Calculated properties

r²SCAN on HSE06 geometries predicts that the S_{O}–Zr_{Si} center in quartz (silica) [P3_221, no. 154] (charge -1, spin 1/2, about C1 symmetry, nucleus: O with 2 Si at 1.60 to 1.63 Å, 3.64 Å from the atom with the most spin) has a ¹⁷O quadrupolar coupling constant CQ of -4.95 MHz and an atomic spin population (Voronoi partitioning) of 0.041 electrons.

r²SCAN on HSE06 geometries predicts that a Ru_{Zn} center in B4 zinc oxide (charge 0, spin 2, about Cs symmetry, nucleus: O with 3 Zn at 1.95 to 1.98 Å and 1 Ru at 2.08 Å, 2.08 Å from the atom with the most spin, mean of 2 alike) has a ¹⁷O quadrupolar coupling constant CQ of 0.63 MHz and an atomic spin population (Voronoi partitioning) of 0.190 electrons.

r²SCAN on HSE06 geometries predicts that a Lu_{Hf} center in monoclinic hafnium oxide (charge +1, spin 1, about C1 symmetry, nucleus: O with 2 Hf at 2.14 to 2.17 Å and 1 Lu at 2.35 Å, with the most spin) (remark: a lower, rearranged state exists) has a ¹⁷O quadrupolar coupling constant CQ of -12.0 MHz and an atomic spin population (Voronoi partitioning) of 0.679 electrons.

r²SCAN on HSE06 geometries predicts that Hg on Ge's site in rutile GeO2 [P42/mnm] (charge +1, spin 1/2, about D2h symmetry, nucleus: O with 2 Ge at 1.83 Å and 1 Hg at 2.08 Å, 2.08 Å from the atom with the most spin, mean of 2 alike) has a ¹⁷O quadrupolar coupling constant CQ of 9.08 MHz and an atomic spin population (Voronoi partitioning) of 0.216 electrons.